Simulation summary

compound, method, remark, log10 of the forward rate constant in s⁻¹ (200 °C), log10 of the forward rate constant in s⁻¹ (300 °C), log10 of the forward rate constant in s⁻¹ (400 °C), "log10 of the backward rate constant in s⁻¹ (300 °C, per site at unit coverages)"
CH2OH* dissociation into CH2* and OH* on Ir(111), harmonic transition-state theory on r2SCAN+rVV10//rev-vdW-DF2, the same calculation in rev-vdW-DF2 missed its lab check on barriers; further bonds break past the saddle, 7.1, 8.4, 9.4, 8.0